Computed values

YZr2Pt2AuSb4 in I-42d was studied in r2SCAN, where its density equals 10.13 g/cm³, its energy above competing phases equals 106 meV/atom and its cohesive energy equals 4.90 eV/atom.